Simulation summary

| Formula | Case | Theory | Remark | Change in transition-state energy from the clean surface, with both energies relative to the gas [eV] |
|---|---|---|---|---|
| WF6* dissociation into WF5* and F* on the Si-terminated (112) surface of tetragonal WSi2 with 7.2 preadsorbed H atoms per nm² | simulation cell of 1.24 nm² in the surface plane | optB88-vdW//rev-vdW-DF2 | the same calculation in rev-vdW-DF2 missed its lab check on clean surfaces' barriers; the layer rearranges into a higher form than its reference, and a lower one may exist; only an estimate, as no saddle converged; the clean surface's value is doubtful; it binds differently on the clean surface | 0.69 |